Computed values

## Li2BiNbO6 [R3]
HSE06 results
calculated direct band gap: 2.806 eV

## alpha-AlPO4, -2.4% equibiaxial strain in (11-20), other strain components zero
PBE0@PBE results
calculated direct band gap: 8.756 eV